## amorphous 59ZnO·21GeO₂·14HfO₂·6SnO₂
r2SCAN+rVV10 results
remark: a learned potential made the glass
density: 6.049 g cm⁻³
Young's modulus E: 97.8 GPa
average cation coordination number: 4.68
average nearest-neighbor bond length: 1.975 angstrom
per-atom formation energy: -2.01 eV/atom

## amorphous 91.9SiO₂·8.1Al₂O₃
a learned potential results
density: 2.246 g cm⁻³
number of atoms per unit volume: 67.37 atoms/nm³
average cation coordination number: 4.01

## amorphous Ge5Te50Se45
r2SCAN+rVV10 results
remark: a learned potential made the glass
density: 5.105 g cm⁻³
Young's modulus E: 16.4 GPa
mean coordination number: 2.22
average nearest-neighbor bond length: 2.603 angstrom
per-atom formation energy: 0.0596 eV/atom

## amorphous Ni₅₄La₂₆Au₁₀W₁₀
r²SCAN results
remark: a learned potential made the glass
density: 9.653 g cm⁻³
mean coordination number: 11.1
average nearest-neighbor bond length: 2.869 angstrom
per-atom formation energy: -0.178 eV/atom

## amorphous 58.1ZnO·11.7Ga₂O₃·22.3WO₃·7.8SiO₂
r2SCAN+rVV10 results
remark: a learned potential made the glass
density: 5.482 g cm⁻³
Young's modulus E: 64.4 GPa
average cation coordination number: 4.42
average nearest-neighbor bond length: 1.905 angstrom
per-atom formation energy: -1.98 eV/atom

## amorphous P₅Se₃₅S₆₀
r2SCAN+rVV10 results
remark: a learned potential made the glass
density: 2.826 g cm⁻³
Young's modulus E: 10.7 GPa
mean coordination number: 2.04
average nearest-neighbor bond length: 2.171 angstrom
per-atom formation energy: 0.0737 eV/atom

## amorphous 59.4SrO·26.7Al₂O₃·5.3Y₂O₃·8.6SiO₂
a learned potential results
density: 3.801 g cm⁻³
number of atoms per unit volume: 65.84 atoms/nm³
average cation coordination number: 5.318

## amorphous Si₀.₅₇B₀.₃₁Al₀.₁₂O₁.₄₁₁N₀.₂₄₉
r2SCAN+rVV10 results
remark: a learned potential made the glass
density: 2.348 g cm⁻³
Young's modulus E: 77.5 GPa
average cation coordination number: 3.71
average nearest-neighbor bond length: 1.601 angstrom
per-atom formation energy: -2.52 eV/atom

## amorphous Ge₃₀As₂₇Te₃₅.₃Se₇.₇
a learned potential results
density: 5.015 g cm⁻³
number of atoms per unit volume: 32.44 atoms/nm³
mean coordination number: 2.933

## amorphous Co₆₇Si₁₀B₂₃
r²SCAN results
remark: a learned potential made the glass
density: 7.763 g cm⁻³
mean coordination number: 11.9
average nearest-neighbor bond length: 2.386 angstrom
per-atom formation energy: -0.0539 eV/atom

## amorphous 34.2Ta₂O₅·43TiO₂·22.8HfO₂
r2SCAN+rVV10 results
remark: a learned potential made the glass
density: 6.807 g cm⁻³
Young's modulus E: 110 GPa
average cation coordination number: 5.73
average nearest-neighbor bond length: 1.986 angstrom
per-atom formation energy: -3.20 eV/atom

## amorphous 56ZnO·30SiO₂·14SnO₂
r2SCAN+rVV10 results
remark: a learned potential made the glass
density: 4.615 g cm⁻³
Young's modulus E: 82.7 GPa
average cation coordination number: 4.42
average nearest-neighbor bond length: 1.908 angstrom
per-atom formation energy: -2.10 eV/atom